| Formula | Symmetry | System | Theory | Surface energy γ [J/m2] |
|---|---|---|---|---|
| AlTaSi | #153 | (0001) facet, 6.7 Å thick film | r2SCAN | 2.14 |
| Bi2AuTe | #166 | (11-20) facet, 4.2 Å thick film | SOGGA | 0.40 |